{"compound": "electron-attachment-induced cleavage of vapor-phase InFBr2 into neutral InFBr and the atomic bromine anion", "method": "ωB97M-V//ωB97X-D3(BJ)", "remark": "not checked against measurements", "thermochemical threshold at 0 K [eV]": -0.15}
{"compound": "the gas-phase dissociative ionization e⁻ + HfHF2 → HfF2⁺ + H + 2 e⁻", "method": "CCSD(T)//ωB97X-D3(BJ)", "remark": "not checked against measurements", "thermochemical threshold at 0 K [eV]": 10.66}
{"compound": "gas-phase ion-pair formation e⁻ + SiH2(OiPr) → SiH(OiPr)⁺ + H⁻ + e⁻", "method": "r2SCAN-D4//ωB97X-D3(BJ)", "remark": "not checked against measurements", "thermochemical threshold at 0 K [eV]": 9.77}
{"compound": "electron-impact ion-pair formation from gas-phase RuHCl giving RuH⁺ and Cl⁻", "method": "r2SCAN-D4//ωB97X-D3(BJ)", "remark": "not checked against measurements; a ground state's spin is unsure", "thermochemical threshold at 0 K [eV]": 8.39}
{"compound": "the gas-phase dissociative electron attachment e⁻ + TiCpMe2 → TiMe2 + Cp⁻", "method": "r2SCAN-D4//ωB97X-D3(BJ)", "remark": "not checked against measurements", "thermochemical threshold at 0 K [eV]": 2.30}
{"compound": "e + Ge(SH) → Ge+ + SH- + e (ion-pair production, gas phase)", "method": "B2GP-PLYP-D3(BJ)//ωB97X-D3(BJ)", "remark": "not checked against measurements", "thermochemical threshold at 0 K [eV]": 8.86}
{"compound": "the gas-phase dissociative electron attachment e⁻ + TiCpCl → TiCp⁻ + Cl", "method": "CCSD(T)//ωB97X-D3(BJ)", "remark": "not checked against measurements; a ground state's spin is unsure", "thermochemical threshold at 0 K [eV]": 4.92}
{"compound": "electron-attachment-induced cleavage of vapor-phase SiFBrI into neutral SiFI and the atomic bromine anion", "method": "B2GP-PLYP-D3(BJ)//ωB97X-D3(BJ)", "remark": "not checked against measurements", "thermochemical threshold at 0 K [eV]": -1.06}